* hexagonal Zr5NiSb3 (space group No. 193): DFT-HSE06 DOS within ~0.4 eV of EF 0.509 states/eV per atom
* Ti5Sn, (100) thin film, approximately 8 Å thick, with Zr on the outermost Ti sites: DFT-PBEsol E_vac − EF 4.13 eV
* orthorhombic CoCrP2 (space group No. 26): PBEsol+DMFT calculated band gap Eg 0.00 eV
* (110) tetragonal MnCo5Ga4 surface (space group No. 123), thickness t = 8.0 Å: r²SCAN+rVV10 (remark: doubtful) magnetic moment 0.68 μ_B/atom